DFT results

According to PBEsol on HSE06 geometries, Cd on Ga's site next to Mn on Ga's site in wurtzite GaN (P63mc) (charge -1, spin 2, about Cs symmetry, nucleus: Ga with 4 N at 1.90 to 1.96 Å, 3.2 Å from the atom with the most spin, mean of 2 alike) has a ⁶⁹Ga quadrupole coupling constant of -9.23 MHz and a local spin population from Voronoi analysis of 0.018 electrons.